## HfPd2P2 in P-3m1
optB88-vdW results
density of states within about 0.2 eV of the Fermi level: 0.618 states/eV per atom

## PdNiIn3 in P-3m1, (11-20) surface, 8.9 Å film
DFT-PBEsol results
density of states within about 0.2 eV of the Fermi level: 0.432 states/eV per atom

## Cu2HgGeSe2Te2 in Fmm2, (110) face, 8.9 Å thick film
DFT (LDA) results
density of states within about 0.2 eV of the Fermi level: 0.381 states/eV per atom

## aluminum in I4/mmm
optB86b-vdW results
density of states within about 0.2 eV of the Fermi level: 0.406 states/eV per atom
mean Fermi velocity: 14.54 10⁵ m/s

## Pd6Ag5Bi in Cmmm, (010) surface, 6.2 Å film
r2SCAN+rVV10 results
remark: doubtful
density of states within about 0.2 eV of the Fermi level: 0.267 states/eV per atom

## Ag8Al3 in C2/m, (001) face, 10.1 Å thick film
r2SCAN+D3(BJ)-ATM+SOC results
density of states within about 0.2 eV of the Fermi level: 0.285 states/eV per atom

## CaAu2AgAl2 in P-3m1, (10-10) face, 7.7 Å thick film
r2SCAN+SOC results
density of states within about 0.2 eV of the Fermi level: 0.338 states/eV per atom

## InSnSb in P3m1, (11-20) face, 10.7 Å thick film
DFT-r2SCAN results
density of states within about 0.2 eV of the Fermi level: 0.399 states/eV per atom

## Ga7Al3 in C2/m, (100) surface, 22.2 Å film
rev-vdW-DF2 results
remark: doubtful
density of states within about 0.2 eV of the Fermi level: 0.354 states/eV per atom

## Ag2TeS in Cmc21
SG4 results
density of states within about 0.2 eV of the Fermi level: 0.144 states/eV per atom

## Sr5Si4 in C2/m, (010) face, 9.6 Å thick film
DFT-PBEsol results
density of states within about 0.2 eV of the Fermi level: 0.614 states/eV per atom

## MgMnSi in P4/nmm, (100) face, 3.8 Å thick film
DFT (LDA) results
density of states within about 0.2 eV of the Fermi level: 0.721 states/eV per atom
spin polarisation near the Fermi level: -34.89 %
largest spin moment on one atom: 3.115 μB